Computed values

## a single Pt adatom on Au(111) under 3% of biaxial tension
PBEsol results
remark: the same calculation in r2SCAN+rVV10 missed its lab check on metal adatoms
adsorption energy from the free atom (negative if bound): -4.672 eV

## hexagonal La2O3 in P-3m1, F on O's site next to Ge on La's site, charge -1, spin 1/2, on the O site with 4 La at a mean 2.39 Å, about C1 symmetry, nucleus: Ge with 2 O at 1.93 to 1.99 Å and 1 La at 3.24 Å, part of the defect and with the most spin
PBEsol on HSE06 geometries results
remark: this charge is never the stable one; the sign means little, as η is near 1
quadrupole coupling eQVzz/h of ⁷³Ge: 37.3 MHz

## surface reaction H2O* → OH* + H* over Ir(111) at a Me-amd coverage of 2.5 per nm², 1.61 nm² cell, Me-amd: N,N'-dimethylacetamidinate
rev-vdW-DF2 results
remark: this method missed its lab check on clean surfaces' barriers; it binds differently on the clean surface; the clean surface's cell may differ in width
energy of the transition state less that on the clean surface, both relative to the gas: -0.03 eV

## second transition state (TS2) in the mechanism by which HCl cleaves the Sc–N bond of Sc(OH)2(H2O)-NHSc(OH)2(H2O) (a cluster representing ScN) in water, 3 further explicit waters, etchant at 1 mol/L, its parts already together, a path on which the metal first binds the new group; at this point: Sc-N breaks and H transfer
B3LYP-D4/C-PCM results
magnitude of the imaginary frequency: 459 cm-1

## the aqueous conversion of [Ti(H2PO4)2(OH)3(H2O)]⁻ (octahedral, singlet, ligand bound by 2 phosphoryl O, protonated at phosphoryl O ×4) to [Ti(HPO4)(H2PO4)(OH)2(H2O)]⁻ (octahedral, singlet, ligand bound by 3 phosphoryl O, protonated at phosphoryl O ×3), balanced by liquid water; ligand, in any protonation state: phosphate
ωB97M-V/SMD//B3LYP-D4 with no outer waters results
remark: not checked against measurements
standard Gibbs energy change at 25 °C: -9.8 kJ/mol

## otherwise clean Ge(111)-2×2 with adatoms, reaction F* + H* → HF(g) (recombinative desorption) at an adatom and the nearest rest atom (Ge-F and Ge-H), 1.66 nm² cell
transition-state theory on r2SCAN+rVV10 results
remark: this method missed its lab check on barriers
log10 of the rate constant of crossing the barrier in s⁻¹ (300 °C): 1.8
log10 of the rate constant of crossing the barrier in s⁻¹ (400 °C): 3.5
log10 of the rate constant of crossing the barrier in s⁻¹ (500 °C): 4.8

## amorphous Ga2O3 (a-Ga2O3), O atom (bonded to 3 Ga; 2.50 Å from the defect) at an O vacancy holding one H (charge +1; as H on metal; the missing O was bonded to 3 Ga; nearest metals Ga at 1.7 Å, Ga at 1.9 Å, Ga at 2.8 Å, Ga at 2.9 Å and Ga at 3.2 Å)
r2SCAN results
remark: such values missed their lab check; a learned potential made the glass
quadrupole coupling C_Q of ¹⁷O: 6.01 MHz
field-gradient asymmetry η: 0.32

## reaction cyclo[CCHCHCHCH]* → cyclo[CCCHCHCH]* + H* on Si-terminated PtSi(011) (axes b < a < c) precovered with 12.7 Pt per nm², 1.58 nm² cell
r2SCAN+rVV10//rev-vdW-DF2 results
remark: the same calculation in rev-vdW-DF2 missed its lab check on clean surfaces' barriers; the surface itself rearranges; the layer rearranges into a lower form than its reference; an adsorbed state may be short-lived; the layer has a lower arrangement that the search missed; counts from the reactant's rearranged layer; the top may be too high, as its layer is in a higher form than the reactant's; the layer is metastable
activation barrier from the adsorbed reactant: 0.94 eV

## rutile tin dioxide in P4_2/mnm, indium–indium complex (In_Sn–In_Sn), charge +1, spin 3/2, about C1 symmetry, nucleus: In with 6 O at 2.07 to 2.30 Å, part of the defect, 2.29 Å from the atom with the most spin
DD-PBE0 on HSE06 geometries results
remark: a lower, rearranged state exists; a state with opposed spins is lower; the ground state is unsure
quadrupole coupling eQVzz/h of ¹¹⁵In: 219 MHz
net spin on the atom (in its Voronoi cell): -0.009 electrons

## a-In-Zn-O (cation ratio In:Zn = 2:1), O atom (bonded to 4 In; 3.70 Å from the defect) at an O vacancy holding one H (charge -1; as H on metal; the missing O was bonded to 3 In; nearest metals In at 1.9 Å, In at 2.0 Å, In at 2.7 Å, Zn at 3.0 Å and Zn at 3.1 Å)
r2SCAN results
remark: not checked against measurements; a learned potential made the glass; it may ionize in a larger cell; metals trap two of the electrons, and in HSE06 such forms are almost never as stable as charge +1; without the cell's charged background, about 0.2 eV higher per unit of positive charge; with the core hole its sign may differ
initial-state O 1s binding-energy shift (relative to its element's mean in the defect-free film): -0.04 eV
initial-state O 1s binding-energy shift (relative to the same atom without the defect): -0.13 eV

## the reaction SiH2I2* → SiHI2* + H* on Co/Si-terminated CoSi(100) precovered with 3.4 CH2CHCH2 per nm², 1.17 nm² cell
rev-vdW-DF2 results
remark: this method missed its lab check on clean surfaces' barriers; the layer rearranges into a higher form than its reference, and a lower one may exist; it may split as it lands
activation barrier from the adsorbed reactant: 0.01 eV

## hydroxylated m-HfO2(-111) with 2.3 terminal and 2.3 bridging OH groups per nm², band of the Mo-O stretch of O bonded to Mo (one mode per cell) at the reacting site after the step O-H* + O-MoO2Cl* → (O)2MoO2* + HCl (earlier: MoO2Cl2 binds at O-H and loses Cl as HCl), 1.3 nm² cell
rev-vdW-DF2 results
remark: not checked against measurements; other bonds also changed, which the equation doesn't show; the product may have lower forms
infrared intensity (per cell, field normal to the surface): 130 km/mol